compound  symmetry  case  method  near-Fermi-level density of states (DOS, window half-width ≈ 0.2 eV) [states/eV per atom]  spin polarization P close to the Fermi level [%]  largest atomic spin magnetic moment [μ_B]  magnetocrystalline anisotropy energy (MAE, easy axis positive) [meV per atom]  K_MCA (> 0 for an easy axis) [MJ/m³]  element-resolved orbital moment for the most magnetic element [μ_B]
Mn2AgAl3  P4/mmm  -1.5% uniaxial strain along [001]  DFT-PBEsol  0.541  -32.89  2.035  0.094  1.102  0.030